Calculated properties

rhombohedral AgIn$_{4}$SbSe$_{8}$ (space group No. 160), neutral Se vacancy (next to 1 Ag and 3 In), 28-atom supercell by r2SCAN meta-GGA => density of electronic states g(E) within roughly 0.4 eV on either side of the Fermi level 0.207 states/eV per atom
tetragonal Fe$_{2}$CoAl$_{4}$ (space group No. 139), substitutional In on the Al site, site fraction 1/16 by r2SCAN meta-GGA => lattice parameter a 5.661 angstrom, c lattice constant 5.707 angstrom, average bond length at the dopant site (6 nearest neighbors) 2.518 angstrom, relative change in volume per atom 1.958 %
orthorhombic MgMnZn$_{6}$ (010) surface (space group No. 38), 8.3-Å-thick slab by DFT (PBEsol) => WF 3.94 eV
orthorhombic Ca$_{2}$PtPd$_{3}$Si$_{4}$ (space group No. 21) by SOGGA => density of electronic states g(E) within roughly 0.4 eV on either side of the Fermi level 0.444 states/eV per atom
tetragonal Sc$_{12}$GaAl$_{3}$ (space group No. 123) by optPBE-vdW => density of electronic states g(E) within roughly 0.4 eV on either side of the Fermi level 1.327 states/eV per atom
monoclinic Ge$_{5}$Si$_{9}$C$_{2}$ (space group No. 8), substitutional Pb on the Si site (site 6 of 9), site fraction 1/27 by optB88-vdW (remark: doubtful: it includes the strain energy of another functional's geometry) => substitutional energy 1.75 eV
Ag4TeSe5 (space group I4/m) by DFT (PBEsol) => mean atomic volume 20.9 Å^3/atom
orthorhombic SrO$_{3}$ (100) surface (space group No. 41), 17.6-Å-thick slab by DFT-LDA => ionization potential 4.30 eV
rhombohedral RbNbCl$_{6}$ (11$\bar{2}$0) surface (space group No. 166), 9.6-Å-thick slab by HSE06 hybrid DFT => calculated lowest direct bandgap 3.451 eV
Zr4RuAlC2 (space group P-6m2), N substituting for C, 1 in 8 by r2SCAN meta-GGA => substitutional energy -1.95 eV
monoclinic MgPdAuZn$_{5}$ (space group No. 12) by r2SCAN meta-GGA (remark: doubtful) => excess enthalpy over a mechanical mixture of Immm MgPd$_{2}$Zn$_{5}$ and Immm MgAu$_{2}$Zn$_{5}$ 6.981 meV per atom
orthorhombic CoNi$_{2}$Te$_{2}$ (010) surface (space group No. 72), 5.2-Å-thick slab by DFT (PBEsol) => density of electronic states g(E) within roughly 0.2 eV on either side of the Fermi level 1.194 states/eV per atom
rhombohedral SrRhF$_{6}$ (space group No. 166), neutral F self-interstitial, 24-atom supercell by DFT (PBEsol) => density of electronic states g(E) within roughly 0.4 eV on either side of the Fermi level 0.441 states/eV per atom, spin polarisation of the electronic states near the Fermi level -52.58 %, net μ$_{spin}$ per cell 2 μB, largest atomic spin magnetic moment 0.584 μB
orthorhombic Y$_{2}$Au$_{4}$Zn$_{5}$ (space group No. 69), neutral Au on the Zn site (site 3 of 3), 33 atoms per supercell, pure elements as reference by HSE06 hybrid DFT (remark: doubtful: it includes the strain energy of another functional's geometry) => formation enthalpy 0.30 eV
B8C4SeS3 (space group C2) by r2SCAN meta-GGA => electron effective mass 0.35 mₑ
monoclinic YNiAu (001) surface (space group No. 14), 10.3-Å-thick slab by HSE06 hybrid DFT (remark: doubtful: it includes the strain energy of another functional's geometry) => surface energy σ 1.40 J/m²
hexagonal KYO$_{2}$ (11$\bar{2}$0) surface (space group No. 194), 5.1-Å-thick slab by r2SCAN meta-GGA => surface energy σ 1.28 J/m²
ErCrO4 (space group I41/a), (001) surface, 5.6 Å film by HSE06 hybrid DFT (remark: doubtful) => ionization potential 6.69 eV
orthorhombic Fe$_{2}$C (diiron carbide) (space group No. 57), (010)-oriented surface, 7.3-Å-thick slab by r2SCAN meta-GGA => density of electronic states g(E) within roughly 0.2 eV on either side of the Fermi level 0.555 states/eV per atom, spin polarisation of the electronic states near the Fermi level -26.21 %, largest atomic spin magnetic moment 3.051 μB
calcite-type titanium borate, substitutional Mn on the Ti site, site fraction 1/8 by r2SCAN meta-GGA (remark: doubtful: the cells may differ in a second way, such as a distortion that only some of them made, so their differences needn't come from the stated change) => density of electronic states g(E) within roughly 0.4 eV on either side of the Fermi level 0.228 states/eV per atom
CuInHfO4 (space group Pmc21), neutral Hf vacancy, 28-atom cell, from the pure elements by r2SCAN meta-GGA (remark: doubtful) => formation enthalpy 9.13 eV
tetragonal TiV$_{2}$Sn (space group No. 131), neutral vanadium on the Ti site, 32 atoms per supercell, pure elements as reference by HSE06 hybrid DFT (remark: doubtful: it includes the strain energy of another functional's geometry) => formation enthalpy -0.30 eV
tetragonal Rh$_{2}$In$_{2}$Sn (space group No. 127) by DFT-LDA => density of electronic states g(E) within roughly 0.2 eV on either side of the Fermi level 0.460 states/eV per atom
cubic Rb$_{2}$CdNiF$_{6}$ (space group No. 225) by LMBJ (remark: not the ground state) => electron effective mass 0.63 mₑ
L12 VCo$_{3}$, substitutional Au on the Co site, site fraction 1/24 by r2SCAN+rVV10 => density of electronic states g(E) within roughly 0.4 eV on either side of the Fermi level 0.802 states/eV per atom
RhZn15 (space group P312) by r2SCAN+SOC => density of electronic states g(E) within roughly 0.4 eV on either side of the Fermi level 0.226 states/eV per atom
monoclinic PbCdSn$_{2}$Te$_{4}$ (010) surface (space group No. 12), 8.8-Å-thick slab by HSE06 hybrid DFT => ionization potential 4.89 eV
trigonal LaY$_{2}$Ga$_{6}$ (space group No. 162), neutral Ga vacancy, 27 atoms per supercell, pure elements as reference by DFT (PBEsol) => formation enthalpy 1.98 eV
tetragonal VCo$_{8}$ (110) surface (space group No. 139), 5.2-Å-thick slab by PBEsol+DMFT => largest paramagnetic-state d-shell local moment at long times 1.051 μB, largest instantaneous d-electron local moment 1.865 μB, ratio of the quasiparticle effective mass to the band mass 2.734
orthorhombic MgY$_{3}$Pd$_{2}$CuAl$_{2}$ (space group No. 38), neutral Y vacancy (site 2 of 2), 36-atom supercell by r2SCAN meta-GGA => density of electronic states g(E) within roughly 0.4 eV on either side of the Fermi level 0.590 states/eV per atom
CrFePt6 (space group P4/mmm) by DFT (PBEsol) => mean atomic volume 14.4 Å^3/atom
Sr3AsBi (space group Pmmn) by HSE06 hybrid DFT => enthalpy of formation -1.16 eV per atom